DFT results

| Compound | Space group | System | Theory | Remark | Result | measured |
|---|---|---|---|---|---|---|
| AlGaIn₃P₅ | Imm2, orthorhombic | - | optB88-vdW | - | effective mass of electrons 0.09 mₑ | - |
| Pb₈S₃SeTe₄ | R-3m, rhombohedral | - | HSE06 | - | calculated VBM–CBM gap 1.02 eV | - |
| TaZr₃Si₄ | Pm, monoclinic | - | LDA | - | enthalpy of formation -0.89 eV per atom | - |
| ZrRhSb | F-43m | +1.5% biaxial strain in the (110) plane, other dimensions held | r2SCAN | - | calculated VBM–CBM gap 1.19 eV | - |
| PtCu3 | Pm-3m | - | MS0 | - | volume per atom 12.1 A^3/atom | - |
| Ba2Ca2BiTe2Br | I4/mmm | - | HSE06 | - | calculated VBM–CBM gap 1.18 eV | - |
| ZnSr₂O₂ClBr | I4mm, tetragonal | - | MACE-MPA-0 (machine-learned potential) | - | volume per atom 19.9 A^3/atom | - |
| Hg₃GeO₄ | P1, triclinic | - | rVV10 | - | bulk modulus B 39 GPa | - |
| B1 cesium bromide | - | - | r2SCAN | - | arithmetic mean of the Voigt and Reuss shear moduli 5.40 GPa; aggregate Young's modulus Y (VRH) 14.12 GPa; elastic constant C11 29.68 GPa; elastic constant C12 3.44 GPa; elastic constant C44 2.69 GPa; highest zone-center phonon frequency of the computed cell 77.34 cm^-1 | CsBr (Pm-3m): Young's modulus = 22.4 GPa (polycrystal, 293 K, Hill average computed from single-crystal elastic constants); CsBr (cubic, Pm-3m): shear modulus = 8.8 GPa (293 K, polycrystal average from single-crystal data) |
| PdIr | P4/mmm, tetragonal | - | PBEsol | - | lowest zone-centre optic mode frequency (negative when imaginary) 160.1 cm^-1; ab-plane electron-phonon resistivity at room temperature 8.048 μΩ-cm; phonon-induced electrical resistivity in the c direction at room temperature 7.662 μΩ-cm; e-ph coupling constant 0.400; conduction-electron mean free path at room temperature 6.779 nm | - |
| ZrTa2W3 | P2/m | - | r2SCAN | - | enthalpy of formation 0.07 eV per atom | - |
| Ge₄SSe₃ | Pmmm, orthorhombic | - | HSE06 | - | lowest zone-centre optic mode frequency (negative when imaginary) -143.0 cm^-1 | - |
| HfTeSe | C2/m | - | MS-PBEl | - | density of states N(E) averaged over approximately E_F ± 0.2 eV 0.090 states/eV per atom | - |
| FeNaO₃ | R-3, rhombohedral | - | HSE06 | - | calculated VBM–CBM gap 2.73 eV | - |
| TaPt | Cmcm | - | PBEsol | without LO-TO splitting | highest phonon wavenumber at q = 0 (without LO–TO splitting) 196 cm^-1 | - |
| HgZnAg₂Cs₂Se₄ | C222, orthorhombic | - | HSE06 | - | mean bond length at the Zn site for 8-fold coordination 2.846 Å | - |
| Zr6Ta3Ir2Rh | Cmmm | +1.5% biaxial strain in the (100) plane | HSE06 | - | volume per atom 19.2 A^3/atom | - |
| LiNbO3-type zinc metatitanate | R3c, rhombohedral | +1.6% uniaxial strain along [1-100], other dimensions held | DD-RSH-CAM | - | calculated direct gap E_g,dir 5.896 eV | unstrained ZnTiO3 (R-3): band gap = 3.1 eV |
| AgMgCsO₂ | Cmme, orthorhombic | - | r2SCAN | - | D_calc 5.110 g/cm³; mean nearest-neighbour distance 2.232 Å; cell length a 5.547 Å; lattice parameter b 12.56 Å; c lattice constant 5.543 Å; ⟨d⟩ from the O site to its 3 NNs 2.028 Å | - |
| Ag₃CrSe₄ | P-43m, cubic | - | PET-OMat-S (machine-learned potential) | - | volume per atom 30.6 A^3/atom | - |
| Co₃GeAl₂ | P4/mmm, tetragonal | - | r2SCAN-L | - | density of states N(E) averaged over approximately E_F ± 0.2 eV 0.390 states/eV per atom; spin polarisation near the Fermi level 55.88 %; largest local spin magnetic moment μ_spin 0.634 μB | - |
| SnSb₄Te₇ | P-3m1, trigonal | - | LDA | - | bulk modulus B 44 GPa | - |
| AlYLaCd | F-43m, cubic | - | MS1 | - | density of states N(E) averaged over approximately E_F ± 0.2 eV 0.731 states/eV per atom; average v_F 3.402 10⁵ m/s | - |
| Fe₂MnSi | Fm-3m, cubic | -1.6% biaxial strain in the (110) plane | PBEsol+SOC | - | density of states N(E) averaged over approximately E_F ± 0.2 eV 0.974 states/eV per atom; largest local spin magnetic moment μ_spin 2.376 μB; maximum on-site orbital magnetic moment (absolute value) 0.014 μB | - |